r2SCAN predicts that KNaTeO3·3H2O (P31c) (at 300 K) has a lattice thermal diffusivity (D_lat) of 0.57 mm²/s and a specific-heat-weighted anharmonic phonon linewidth in percent of frequency of 5.3. r2SCAN gives Ba(SCN)Cl (P2_1/m) (T = 300 K) a lattice thermal diffusivity (D_lat) of 0.99 mm²/s and a specific-heat-weighted anharmonic phonon linewidth in percent of frequency of 2.4. r2SCAN gives Gd(SO4)Cl (P2_1/c) (T = 300 K) a lattice thermal diffusivity (D_lat) of 0.61 mm²/s and a specific-heat-weighted anharmonic phonon linewidth in percent of frequency of 3.4.